Crystal	Case	Theory	Remark	Mean bond length of F bound to 1 cation (at the face with the higher vacuum level) [Å]	Mean Bader charge of F bound to 1 cation (at the face with the higher vacuum level) [e]	Mean bond length of O bound to 2 cations (at the face with the higher vacuum level) [Å]	Mean Bader charge of O bound to 2 cations (at the face with the higher vacuum level) [e]	Mean bond length of O bound to 3 cations (at the face with the higher vacuum level) [Å]	Mean Bader charge of O bound to 3 cations (at the face with the higher vacuum level) [e]
free-standing (111) slab of nonpolar orthorhombic (Pbcn) Hf0.5Zr0.5O2 with 5 cation layers	orientation given in the axes of a 4.9 × 5.7 × 5.2 Å cell, Hf planes alternating with Zr planes, 1 HF per surface, in-plane cell area 48 Å²	r2SCAN+rVV10	not checked against measurements; it may have no barrier to the lower form; sensitive to the arrangement of H; only metastable	1.95	-0.73	1.98	-1.25	2.12	-1.35